Calculated properties

amorphous phase of InGaZnO4 (270 K/ps quench), O atom (neighbours Ga at 1.89 Å (which has 5 O), Zn at 2.20 Å (4 O), In at 2.20 Å (6 O), In at 2.21 Å (5 O), Zn at 2.47 Å (4 O); 2.78 Å from the defect) at an O vacancy holding one H (charge +1; as H on metal; the missing O was bonded to 2 In and 2 Zn; nearest metals Zn at 1.7 Å, Zn at 2.0 Å, In at 2.1 Å, In at 3.0 Å and In at 3.5 Å)
functional: DFT-r2SCAN
remark: not checked against measurements; a learned potential made the glass; without the cell's charged background, about 0.2 eV higher per unit of positive charge; with the core hole its sign may differ
O 1s binding energy shift without final-state effects, relative to the O average in the defect-free film: 0.44 eV
ΔE_B(O 1s, initial state) with respect to the same site in the defect-free cell: 0.36 eV

In-Ga-Zn oxide (amorphous, 2:1:1 metal atomic ratio), O atom (bonded to 2 In, 1 Ga and 1 Zn; 2.88 Å from the defect) at interstitial H (charge +1; as a hydroxyl; nearest metals In at 2.5 Å, Ga at 2.7 Å, In at 2.7 Å, In at 2.8 Å and In at 3.1 Å)
functional: DFT-r2SCAN
remark: not checked against measurements; a learned potential made the glass; without the cell's charged background, about 0.2 eV higher per unit of positive charge; with the core hole its sign may differ
O 1s binding energy shift without final-state effects, relative to the O average in the defect-free film: 0.48 eV
ΔE_B(O 1s, initial state) with respect to the same site in the defect-free cell: 0.09 eV

a-Ga-Zn-O (cation ratio Ga:Zn = 1:5), O atom (bonded to 1 Ga and 3 Zn; 2.93 Å from the defect) at an O vacancy (charge +2; the missing O was bonded to 1 Ga and 2 Zn; nearest metals Zn at 2.3 Å, Zn at 2.6 Å, Zn at 2.7 Å, Zn at 2.7 Å and Ga at 3.1 Å)
functional: DFT-r2SCAN
remark: not checked against measurements; a learned potential made the glass; includes a lasting rearrangement of the glass; without the cell's charged background, about 0.2 eV higher per unit of positive charge; with the core hole its sign may differ
O 1s binding energy shift without final-state effects, relative to the O average in the defect-free film: 0.42 eV
ΔE_B(O 1s, initial state) with respect to the same site in the defect-free cell: -0.15 eV

In-Ga-Zn oxide (amorphous, 3:1:2 metal atomic ratio), O atom (bonded to 1 In, 1 Ga and 2 Zn; to 1 In, 1 Ga and 1 Zn without the defect; 2.76 Å from the defect) at interstitial H (charge +1; as a hydroxyl; nearest metals Zn at 2.3 Å, Zn at 2.4 Å, In at 2.6 Å, In at 2.6 Å and In at 2.8 Å)
functional: DFT-r2SCAN
remark: not checked against measurements; a learned potential made the glass; without the cell's charged background, about 0.2 eV higher per unit of positive charge; with the core hole its sign may differ
O 1s binding energy shift without final-state effects, relative to the O average in the defect-free film: -0.16 eV
ΔE_B(O 1s, initial state) with respect to the same site in the defect-free cell: -0.23 eV

glassy Ga2O3, O atom (bonded to 3 Ga; 2.95 Å from the defect) at an O vacancy holding two H (charge +2; as one H on metal and a hydroxyl; the missing O was bonded to 3 Ga; nearest metals Ga at 1.8 Å, Ga at 1.8 Å, Ga at 2.6 Å, Ga at 3.1 Å and Ga at 3.5 Å)
functional: DFT-r2SCAN
remark: not checked against measurements; a learned potential made the glass; without the cell's charged background, about 0.2 eV higher per unit of positive charge; with the core hole its sign may differ
O 1s binding energy shift without final-state effects, relative to the O average in the defect-free film: -0.10 eV
ΔE_B(O 1s, initial state) with respect to the same site in the defect-free cell: 0.07 eV

amorphous Ga-Zn oxide (Ga:Zn = 1:1), O atom (bonded to 1 Ga and 2 Zn; to 2 Ga and 2 Zn without the defect; 3.31 Å from the defect) at interstitial H (charge +1; as a hydroxyl; nearest metals Ga at 2.4 Å, Ga at 2.6 Å, Zn at 2.6 Å, Zn at 2.6 Å and Zn at 2.6 Å)
functional: DFT-r2SCAN
remark: not checked against measurements; a learned potential made the glass; includes a lasting rearrangement of the glass; without the cell's charged background, about 0.2 eV higher per unit of positive charge; with the core hole its sign may differ
O 1s binding energy shift without final-state effects, relative to the O average in the defect-free film: -0.19 eV
ΔE_B(O 1s, initial state) with respect to the same site in the defect-free cell: -0.31 eV

In-Ga-Zn oxide (amorphous, 1:2:1 metal atomic ratio), O atom (bonded to 2 Ga and 1 Zn; 3.17 Å from the defect) at interstitial H (charge -1; as H on metal; nearest metals Zn at 1.6 Å, Ga at 1.8 Å, In at 3.1 Å, Ga at 3.2 Å and Ga at 3.2 Å)
functional: DFT-r2SCAN
remark: not checked against measurements; a learned potential made the glass; usually not the lowest form at this charge; without the cell's charged background, about 0.2 eV higher per unit of positive charge; with the core hole its sign may differ
O 1s binding energy shift without final-state effects, relative to the O average in the defect-free film: -0.16 eV
ΔE_B(O 1s, initial state) with respect to the same site in the defect-free cell: 0.06 eV

a-In-Ga-O (cation ratio In:Ga = 1:2), O atom (bonded to 2 In and 1 Ga; 2.62 Å from the defect) at interstitial H (charge -1; as H on metal; nearest metals In at 1.8 Å, In at 2.0 Å, Ga at 2.8 Å, In at 3.0 Å and In at 3.6 Å)
functional: DFT-r2SCAN
remark: not checked against measurements; a learned potential made the glass; usually not the lowest form at this charge; includes a lasting rearrangement of the glass; without the cell's charged background, about 0.2 eV higher per unit of positive charge; with the core hole its sign may differ
O 1s binding energy shift without final-state effects, relative to the O average in the defect-free film: 0.05 eV
ΔE_B(O 1s, initial state) with respect to the same site in the defect-free cell: -0.03 eV